Simulation summary

BeO [P42/mnm] by r²SCAN0 (remark: doubtful: it includes the strain energy of another functional's geometry) => energy relative to the zinc blende structure 7.45 meV/atom
gallium antimonide [R-3m] by r²SCAN+rVV10 (remark: doubtful: it includes the strain energy of another functional's geometry) => energy relative to the zinc blende structure 83.87 meV/atom
B1 beryllium telluride by HSE06 (remark: doubtful: it includes the strain energy of another functional's geometry) => energy relative to the zinc blende structure 585.6 meV/atom